Calculated properties

Ca4BiNbS8 [C2/m]
functional: PET-MAD-S 1.6 (machine-learned potential)
atomic volume: 25.3 A^3/atom

NiWSi4 [F222]
functional: PBEsol
mean density of states in a window of roughly ±0.2 eV centred on E_F: 0.685 states/eV per atom

Ru2AsS [Pmm2], lattice parameters set to Ru2PS values
functional: PBEsol
mean density of states in a window of roughly ±0.2 eV centred on E_F: 0.587 states/eV per atom
average v_F: 3.187 10⁵ m/s

ordered CdSe0.375Te0.625 [Pm], Pm ordering, 33% unlike pairs
functional: LAK
remark: doubtful: it includes the strain energy of another functional's geometry
formation energy from the elements: -0.67 eV per atom